First-principles data

compound	case	method	remark	isotropic ¹³C hyperfine coupling constant [MHz]	¹³C anisotropic hyperfine parameter b (A∥ = a + 2b) [MHz]	Voronoi spin population of the atom [electrons]
diamond (C)	complex of a Mg substitutional and a monovacancy, charge -1, spin 3/2, about C2h symmetry, nucleus: C with 4 C at 1.54 to 1.55 Å, 2.42 Å from the atom with the most spin, mean of 4 alike	DD-PBE0 on HSE06 geometries	the ground state is unsure	7.76	1.43	0.030